Calculated properties

Formula & Symmetry & Case & Method & Remark & Quadrupole coupling eQVzz/h of ¹¹⁵In [MHz] & Field-gradient asymmetry η & Net spin on the atom (in its Voronoi cell) [electrons] & Net s spin on the atom (in its PAW sphere) [electrons] & Net p spin on the atom (in its PAW sphere) [electrons] & Net d spin on the atom (in its PAW sphere) [electrons] \\
\hline
bixbyite In2O3 & Ia-3 & Ga–C complex (Ga_In–C_O), charge +3, spin 1/2, on the In site with 6 O at a mean 2.19 Å, about C1 symmetry, nucleus: In with 5 O at 2.06 to 2.17 Å, 3.53 Å from the atom with the most spin & HSE06 & probably depends on the cell's size & 66.3 & 0.38 & 0.057 & 0.021 & 0.005 & 0.001 \\